Calculated properties

alpha-quartz silica, Os substituting for Si, charge -1, spin 3/2, about C2 symmetry, nucleus: Si with 4 O at 1.60 to 1.62 Å, 3.03 Å from the atom with the most spin, mean of 2 alike | DFT-HSE06 (remark: the isotropic part lacks core polarization) | ²⁹Si Fermi contact term: -3.97 MHz | ²⁹Si anisotropic hyperfine parameter b (with A∥ = a + 2b): -0.74 MHz
Sn at the bcc W Σ5 (310)[001] symmetric tilt GB, one solute atom per 0.79 nm² | DFT-PBEsol (remark: the same calculation in r2SCAN missed its lab check) | segregation energy at the preferred site with respect to the substitutional position in bulk W (negative = exothermic): -1.02 eV
diamond cubic silicon (space group Fd-3m, no. 227), F in an interstitial position complexed with a substitutional S atom, net spin 0 μB at charge +1 and 1 μB at charge 0 | DFT-HSE06 (remark: it has rearranged away from the named sites; depends on the cell's size; such energies were too low in their lab check) | vertical absorption energy for exciting an electron from the defect at charge 0 to the conduction band: 0.07 eV | vertical emission energy for recombination of a valence band hole with the defect in charge state 0: 1.08 eV | vertical valence-band-to-defect transition energy, initial charge +1: 1.10 eV
Cl_O in amorphous Ga-Zn oxide (Ga:Zn = 5:1), at an O site originally bonded to Ga at 1.85 Å, Ga at 1.85 Å, Ga at 1.89 Å | HSE06 (relaxed in HSE06) (remark: a learned potential made the glass; not checked against measurements; one site in one model; a lower form of another sort isn't counted) | reaction energy Er for occupying the vacant O site from ½Cl2 (charge state going from 0 to +1, electron chemical potential at the CBM, negative if downhill): 0.07 eV | reaction energy Er for occupying the vacant O site from ½Cl2 (charge state going from +2 to +1, electron chemical potential at the CBM, negative if downhill): -0.31 eV
oxidation of the Ge–Si bond in the SiGe cluster model Ge(SiH3)(OH)F-SiH3 by H2O2 in aqueous solution, 3 further explicit waters, etchant at 1 mol/L, multistep oxidation | ωB97M-V/SMD//B3LYP-D4 (remark: this method missed its lab check; no saddle was found, so a constrained structure stands in for it) | ΔG_TS1 vs. isolated reactants (Si–O bond making plus 2 H transfers, T = 25 °C): 73.9 kJ/mol
wurtzite aluminum nitride, H in an interstitial position complexed with Sc substituting for Al, net spin 0 μB at charge +1 and 1 μB at charge 0, in a metastable form at charge +1 | DFT-r2SCAN (remark: one charge is never the lowest (negative U)) | mass-weighted displacement ΔQ between charge states +1 and 0: 2.43 amu^½ Å | largest shift in atomic position between the relaxed +1 and 0 charge states: 1.04 Å
niobium trialuminide (space group I4/mmm, no. 139), D022 structure, under a constant hydrostatic pressure of 4 GPa, in tension along [001], other stresses relaxed, stress and strain counted from the hydrostatic state | DFT-r2SCAN (remark: past the first instability in r2SCAN) | minimum eigenvalue of the acoustic tensor at 17.5% tensile strain: 30.8 GPa | minimum eigenvalue of the acoustic tensor at 20% tensile strain: 12.3 GPa | minimum eigenvalue of the acoustic tensor at 22.5% tensile strain: 14.0 GPa
GaP(110), otherwise clean, reaction H* + H* → H2(g) (recombinative desorption) at two top atoms that face each other across a trough (Ga-H and P-H), 1.25 nm² cell | transition-state theory on HSE06-D3(BJ)//r2SCAN+rVV10 (remark: r2SCAN+rVV10 missed its lab check on barriers) | common logarithm of the barrier-crossing rate coefficient in s⁻¹ at 400 °C: 7.3 | common logarithm of the barrier-crossing rate coefficient in s⁻¹ at 550 °C: 8.4 | common logarithm of the barrier-crossing rate coefficient in s⁻¹ at 700 °C: 9.1
Si-Cl cleavage reaction between the HF2⁻ anion and halogen-etched silicon in aqueous media (cluster model: Si(SiH3)3-Cl), no further explicit waters, etchant at 1 mol/L, associative path | DLPNO-CCSD(T)/CBS//B3LYP-D4 plus ωB97M-V/SMD solvation (remark: this method missed its lab check; rough, as its top isn't a saddle; with so few waters the barrier may be far off) | Gibbs free energy barrier at 25 °C (largest rise from the reactants or any preceding minimum): 28.0 kJ/mol | log10 of the per-bond transition state theory rate in s⁻¹ at 25 °C in 1 M etchant: 7.9
hydroxylated monoclinic HfO2(-111) surface (2.3 terminal OH/nm², 2.3 bridging OH/nm²), N atom (in C4H12NSi; bonded to 2 C and Si, and to Hf of the surface) of the adsorbed product of the step O-H* + SiH2(NEt2)2 → O-SiH2(NEt2)* + HNEt2, coverage 0.76 per nm² | HSE06 ΔSCF on r2SCAN+rVV10 geometries (remark: its lab check passed, but had no case like this; the product may have lower forms) | N 1s core ionization energy (relative to the vacuum level of the surface with no adsorbate, calibrated using one experimental peak): 403.84 eV
monoclinic (P21/c) Hf0.5Zr0.5O2 with Y on 12.5% of the cation sites and F on 6.25% of the anion sites, stress-free, one quasi-random Hf14Zr14Y4O60F4 cell | DFT-r2SCAN (remark: not checked against measurements) | total energy relative to the ferroelectric orthorhombic phase (Pca21): -45.5 meV per formula unit
α-aluminum oxide, Si substituting for Al complexed with Ca substituting for Al, charge +1, spin 1/2, about C1 symmetry, nucleus: Al with 6 O at 1.80 to 2.18 Å, 2.18 Å from the atom with the most spin | DFT-HSE06 (remark: the isotropic part lacks core polarization) | principal ²⁷Al hyperfine coupling of smallest magnitude: -22.5 MHz | aluminum-27 A-tensor principal value ranked second by magnitude: -23.6 MHz | largest-magnitude principal component of A(²⁷Al): -24.2 MHz
interstitial H near the interface of Al2O3 on Ge(001), 6.8 Å into the Ge from interface 2, the lower (001) face of Ge against Al2O3, bonded to 2 Ge at charge +1, bonded to 1 Ge at charge -1 | TASK (remark: one site in one model; the same calculation in HSE06 missed its lab check) | thermodynamic charge-state transition energy (+1/-1) from the top of the germanium valence band: 0.33 eV
cristobalite-like germanium diselenide (space group I-42d, no. 122), Fe in an interstitial position, in the growth that favours it most, with chemical potentials relative to the elements of -0.36 eV for Fe | r2SCAN+rVV10 with HSE06 band edges (remark: a lower state may be missing; an unsure finite-size correction; not checked against measurements) | formation energy in the +3 charge state with the Fermi level at the valence band maximum: -0.33 eV
amorphous phase of SnO2, reaction Sn-O + H2O → Sn-OH + H-O of one molecule with one Sn-O bond, at one 1.97 Å bond picked for a low product, with the attacked Sn bonded to 5 O, and the leaving O to 2 Sn at an angle of 142° to the bond | PBE0-D3(BJ) on r2SCAN+rVV10 geometries (remark: not checked against measurements; a learned potential made the glass; other bonds change too; the search is unsure in glasses with a metal) | pre-reactive complex energy relative to the separated reactants (free molecule and empty glass): -0.83 eV
aluminum (space group Fm-3m, no. 225), 1/2⟨110⟩ edge dislocation with an He interstitial, Burgers vector 1/2⟨110⟩, line along ⟨112⟩, glide plane (111), one defect per 9.8 Å of line | RPBE on PBEsol geometries (remark: the same calculation in r2SCAN missed its lab check) | binding energy to the dislocation (positive = attractive): 1.17 eV